First-principles data

low-density amorphous InGaZnO4 (5.53 g/cm³), O atom (bonded to 1 Ga and 3 Zn at 1.89 to 2.31 Å), defect-free, quenched sample 2 | LAK on r2SCAN geometries (remark: such values missed their lab check; a learned potential made the glass) | C_Q (e²qQ/h) of ¹⁷O: 3.80 MHz
the 180° domain wall on (21-30) in wurtzite AlN, an IDB* with a kink every 2½ cells, whose step moves those kinks, at -2% biaxial strain across the polar axis | r2SCAN+rVV10 (remark: not checked against measurements; small changes of the gap are unreliable) | theoretical electronic band gap (of a single domain, on the supercell's k-mesh): 5.3 eV | theoretical electronic band gap (with the walls, on the supercell's k-mesh): 5.2 eV | upward shift of the valence band top from its single-domain position: 0.07 eV | conduction band edge relative to a single domain's: -0.02 eV